When rock salt Al0.67Sc0.33N with Mg on 4.17% of the cation sites and Hf on 4.17% of the cation sites (stress-free, one quasi-random Al28Sc16Hf2Mg2N48 cell) is calculated with r2SCAN (remark: not checked against measurements), the cell length a is 4.255 Å.
We ran PBEsol on the (10-15) symmetric tilt boundary of hcp ruthenium with tilt axis [1-210] (elongated normal to the grain boundary at 0 K with transverse dimensions constrained, 60-site bicrystal of least width 2.7 Å, boundaries separated by 12 Å, 450 eV plane-wave cutoff, strain based on the clean bicrystal's length, positive values tensile) (remark: not fully relaxed) and found that its normal component of stress at 10.5% extension is 17.7 GPa, its normal component of stress at 12% extension is 20.1 GPa, its normal component of stress at 15% extension is 17.8 GPa and its normal component of stress at 18% extension is 19.5 GPa.
When one He atom in vitreous La$_{2}$Si$_{2}$O$_{7}$ (at one cell's bottleneck, in a ring of 3 La, 2 Si and 5 O atoms, centred 1.85 Å from the nearest atom of the undisturbed glass, closest contact He to O 2.20 Å) is calculated with r2SCAN+rVV10 (remark: not checked against measurements; a learned potential made the glass), the E$_{a}$ for permeation (highest transition state on the easiest route through the glass vs. the free gas) is 0.58 eV, the diffusion barrier (highest point on the lowest-barrier path through the glass, relative to the lowest-energy site) is 0.56 eV and the ZPE correction to the permeation barrier is 0.06 eV.
When the gas-phase oxidative addition of CH$_{4}$ to the iridium complex Ir(hfac)(CO)$_{2}$, yielding IrH(hfac)(CH$_{3}$)(CO)$_{2}$ (hfac: hexafluoroacetylacetonate) is calculated with ωB97X-D3(BJ), the Hirshfeld charge q_Ir in reactant 1 is 0.10 e, the internuclear distance of the reacting C–H bond in the second reactant is 1.10 Å, the MBO of the reacting C–H bond in reactant 2 is 1.00 and the Hirshfeld charge at the C center of the second reactant is -0.17 e.
We ran collision-limit rate theory on PBE0-D3(BJ)//ωB97X-D3(BJ) on the ligand-exchange pathway from TaHI$_{4}$ + BH$_{3}$ to TaH$_{2}$I$_{3}$ + BH$_{2}$I in the gas phase (remark: not checked against measurements; no saddle was found, and the real rate may be far lower; the pair may be trapped as a complex) and found that its log10 k$_{∞}$ at 100 °C (upper limit, k$_{∞}$ in cm³ molecule⁻¹ s⁻¹) is -16.6, its log10 k$_{∞}$ at 200 °C (upper limit, k$_{∞}$ in cm³ molecule⁻¹ s⁻¹) is -14.8, its log10 k$_{∞}$ at 300 °C (upper limit, k$_{∞}$ in cm³ molecule⁻¹ s⁻¹) is -13.5 and its log10 k$_{∞}$ at 400 °C (upper limit, k$_{∞}$ in cm³ molecule⁻¹ s⁻¹) is -12.6.
We ran r2SCAN+rVV10 on the reaction GeH4(g) → GeH3* + H* (dissociative adsorption; GeH3 goes to the Al atom and H to the N atom) at two top atoms that face each other across a trough (bare Al and bare N) on clean (10-10)-oriented AlN surface (1.23 nm² surface cell) and found that its zero-point vibrational energy (ZPVE) correction to the barrier height, measured from the adsorbed state is -0.10 eV, its ZPE(TS) − ZPE(separated reactants) is -0.05 eV, its zero-point energy correction to the adsorption energy before reaction is 0.04 eV and its ZPE correction to the reaction energy, separated reactants → product is 0.11 eV.
We ran HSE06 on interstitial Ti in diamond cubic Si (space group Fd-3m) (charge 0, spin 1, about C3v symmetry, nucleus: Si with 4 Si at 2.34 to 2.35 Å, 4.52 Å from the atom with the most spin, mean of 6 alike) (remark: the ground state is unsure; the isotropic part lacks core polarization) and found that its ²⁹Si HFC A$_{xx}$ (principal value of smallest magnitude) is -4.86 MHz, its ²⁹Si principal hyperfine coupling constant (intermediate in magnitude) is -4.98 MHz and its silicon-29 hyperfine interaction along the principal axis of strongest coupling is -5.46 MHz.
We ran LDA on wurtzite-type GaN with strontium substituted on 8.33% and zirconium on 8.33% of the cation sites (cell and ions relaxed to zero stress, single Ga$_{40}$Sr$_{4}$Zr$_{4}$N$_{48}$ SQS cell) (remark: not checked against measurements) and found that its c-axis longitudinal speed of sound under open-circuit conditions is 7.09 km/s.
We ran r2SCAN on Pb solute at the Σ9(114)[1-10] STGB in bcc Mo (one solute per 0.84 nm² of boundary area) (remark: only its sign was checked against measurements) and found that its change in ideal work of separation per segregant atom, Rice-Wang thermodynamic model, segregant remaining at its as-fractured site (negative if embrittling) is -1.78 eV and its change in the Griffith work of interfacial separation due to the solute (solute left at the site where cleavage finds it) is -0.34 J/m^2.
We ran r2SCAN on an O atom (neighbours Zn at 1.87 Å (which has 4 O), Ga at 1.93 Å (5 O), In at 2.11 Å (5 O); 2.56 Å from the defect) at interstitial H (charge -1; as H on metal; nearest metals In at 1.8 Å, In at 2.1 Å, In at 2.8 Å, Ga at 3.1 Å and In at 3.2 Å) in amorphous In-Ga-Zn oxide (In:Ga:Zn = 2:1:1) (remark: such values missed their lab check; a learned potential made the glass; usually not the lowest form at this charge) and found that its C_Q(¹⁷O) is 5.07 MHz and its quadrupolar asymmetry is 0.52.
When an N atom (bonded to 2 C and Si, and to Si of the surface) of intact adsorbed SiMe3(NMe2) on bare Si0.5Ge0.5(100), with buckled dimers (p(2×2)) (coverage 0.82 per nm²) is calculated with r2SCAN+rVV10 (remark: one random arrangement of the alloy), the bond distance R(N–C) is 1.50 Å, the bond distance R(N–Si) is 1.86 Å, the N–Si bond length to the surface is 1.98 Å and the z coordinate relative to the highest non-hydrogen atom of the slab without adsorbate is 1.4 Å.
When an O atom (bonded to 1 Ga and 2 Zn at 1.80 to 1.91 Å) in amorphous InGaZnO_x (In/Ga/Zn molar ratio 2/3/1) (quenched structure 4, no defects) is calculated with r2SCAN (remark: such values missed their lab check; a learned potential made the glass), the C_Q(¹⁷O) is 4.67 MHz and the quadrupolar asymmetry is 0.65.
We ran ωB97X-D3(BJ) on the ligand-exchange pathway from InHCl$_{2}$ + SiH$_{4}$ to InH$_{2}$Cl + SiH$_{3}$Cl in the gas phase and found that its In–Cl bond distance (reacting bond, first reactant) is 2.30 Å, its MBO of the reacting In–Cl bond in reactant 1 is 1.02, its Hirshfeld charge q_In in reactant 1 is 0.62 e, its internuclear distance of the reacting Si–H bond in the second reactant is 1.48 Å, its MBO of the reacting Si–H bond in reactant 2 is 0.96 and its Hirshfeld charge at the Si center of the second reactant is 0.29 e.
We ran PBEsol with a finer k-mesh on r2SCAN+rVV10 geometries on WZ Al$_{0.86}$B$_{0.14}$N(0001) between W-terminated WN(0001) plates with no voltage across them (8 cation monolayers, ordered supercell with zigzag chains of the less abundant cation, NiAs-type WN strained to match the film in-plane, single-domain) (remark: the same calculation in HSE06 missed its lab check; the electrode is strained by up to 5.5%; an interface reacted) and found that its electron barrier Φ$_{e}$ at the interface with negative bound polarization charge is 1.84 eV, its electron Schottky barrier height with polarization pointing toward the interface is 2.12 eV, its p-type Schottky barrier with polarisation pointing away from the interface is 2.59 eV and its p-type Schottky barrier with polarisation pointing towards the interface is 2.31 eV.
When the band of the bend of OH bonded to Si (mixed with the Si-O stretch of OH bonded to Si; the higher in wavenumber of 2 such; 2 modes per cell) at the reacting site after the step Hf-O-H* + HfCl4 → Hf-O-HfCl3* + HCl (earlier: HfCl4 binds at O-H and loses Cl as HCl, then H2O replaces the grafted group's Cl with OH, releasing HCl (three times)) on α-cristobalite SiO2(101) with 4.9 single silanols per nm² (1.6 nm² cell) is calculated with PBEsol (remark: such values missed their lab check in r2SCAN+rVV10; the product may have lower forms), the intensity-weighted harmonic frequency ΣI_iω_i/ΣI_i is 926 1/cm.
When an In atom (bonded to 5 O; 2.64 Å from the defect) at an O vacancy holding two H (charge 0; as one H on metal and a hydroxyl; the missing O was bonded to 3 In; nearest metals In at 2.0 Å, In at 2.2 Å, In at 2.3 Å, Zn at 3.0 Å and In at 3.2 Å) in amorphous InGaZnO4 is calculated with HSE06 on r2SCAN geometries (remark: such values missed their lab check, which had only other elements; a learned potential made the glass; includes a lasting rearrangement of the glass), the quadrupole coupling constant C_Q of ¹¹⁵In is -217 MHz.
We ran r2SCAN+rVV10 on the reaction BH3(g) → BH2* + H* (dissociative adsorption) at two bonded surface atoms (bare C and bare C) on otherwise H-covered diamond(110) (1.07 nm² cell) and found that its zero-point vibrational energy (ZPVE) correction to the barrier height, measured from the adsorbed state is -0.01 eV, its ZPE(TS) − ZPE(separated reactants) is 0.13 eV, its zero-point energy correction to the adsorption energy before reaction is 0.14 eV and its ZPE correction to the reaction energy, separated reactants → product is 0.28 eV.
When the molybdenum interstitial in ZB GaAs (overall spin moment 1 μB when the defect charge is +1, 0 μB when it is 0) is calculated with DD-r2SCAN (remark: such values missed their lab check), the PL band width W(0 K) for electron capture by the +1 state is 0.12 eV and the emission FWHM at 0 K for hole capture in charge state 0 is 0.12 eV.
When molybdenum replacing titanium in rutile TiO$_{2}$ (space group P4$_{2}$/mnm, #136) (overall spin moment 0 μB when the defect charge is +2, 1 μB when it is +1) is calculated with DD-r2SCAN (remark: depends on the cell's size; the host also self-traps holes; such barriers missed their lab check, and real ones can be far lower), the classical hole capture barrier at charge +1 from the configuration coordinate diagram is 0.47 eV and the activation barrier for capture of a hole at charge +1, Marcus model is 0.34 eV.
We ran transition-state theory on PBEsol with r2SCAN+rVV10's prefactor on a single adatom of Zr at a step of type A (square microfacet) on Cu(111) (remark: the same calculation in r2SCAN+rVV10 missed its lab check on barriers; the adatom is metastable, as it's lower once it enters or rearranges the surface) and found that its edge-diffusion jump rate per path along the base of the step at 25 °C is 7.1e+08 s⁻¹, its edge-diffusion jump rate per path along the base of the step at 100 °C is 3.6e+09 s⁻¹, its edge-diffusion jump rate per path along the base of the step at 250 °C is 2.3e+10 s⁻¹ and its edge-diffusion jump rate per path along the base of the step at 400 °C is 6.4e+10 s⁻¹.
When a Hf atom (bonded to 7 O at 1.99 to 2.30 Å; 1.3 Å into the amorphous HfO2 from the SiO2/HfO2 interface nearest the channel's lower face) in a stack of Si(001) channel with La-doped HfO$_{2}$/SiO$_{2}$ as gate dielectric is calculated with PBEsol ΔSCF on HSE06 geometries (remark: atoms' shifts narrowly missed their lab check; one small model of the interface; a final state kept from drawing electrons into an empty level; the frozen core made Hf's shifts 21% too large in test molecules), the hafnium 4f binding energy minus its average over the interior of the amorphous HfO$_{2}$ layer is 0.39 eV, the Hf 4f XPS shift (initial-state part, referenced to the average peak position inside the amorphous HfO$_{2}$ film) is 0.35 eV and the final-state screening component of the Hf 4f XPS shift from the mean line in the bulk-like region of the amorphous HfO$_{2}$ is 0.04 eV.
When Ga-vacancy defect near the interface of a pseudomorphically strained In$_{0.5}$Ga$_{0.5}$As epilayer on InP(001) (2.3 Å deep in In$_{0.5}$Ga$_{0.5}$As, measured from interface 1, 4-fold coordinated by As) is calculated with r2SCAN (remark: one site in one model; shallow levels aren't counted; the defect moves or rebonds away from this site), the stable charge state across the In$_{0.5}$Ga$_{0.5}$As band gap is 1 e.
When a Ga atom (bonded to 4 N at 1.94 to 1.96 Å; 4.3 Å from the defect's centre; 5.9 Å into the Al0.25Ga0.75N from the interface at the metal face (0001) of Al0.25Ga0.75N) at interstitial H (charge +1; 3.9 Å into the Al0.25Ga0.75N from the interface at the metal face (0001) of Al0.25Ga0.75N) in a stack of Al$_{0.25}$Ga$_{0.75}$N capped with Si$_{3}$N$_{4}$ on its polar surfaces is calculated with HSE06 ΔSCF (remark: atoms' shifts narrowly missed their lab check; one small model of the interface), the Ga 2p BE shift vs. the same atom without the defect is 0.27 eV.
We ran ωB97M-V//ωB97X-D3(BJ) on the gas-phase protolysis TiCpCl3 + CH3OH → Ti(CH3O)Cl3 + CpH and found that its Eckart-barrier tunneling enhancement factor at the highest saddle point at 100 °C is 3.3, its Eckart-barrier tunneling enhancement factor at the highest saddle point at 200 °C is 2, its Eckart-barrier tunneling enhancement factor at the highest saddle point at 300 °C is 1.6 and its Eckart-barrier tunneling enhancement factor at the highest saddle point at 400 °C is 1.4.